Computed values

Formula, Space group, Theory, DFT bandgap difference (rutile-type minus original structure) [eV], (V_rutile − V_initial)/V_initial [%]
α-PbO2-type CaCl2, -, the relaxation of a second structure type (r2SCAN), -0.28, 2.5
I2Pb, "Fm-3m, no. 225", the relaxation of a second structure type (r2SCAN), 0.35, 12.8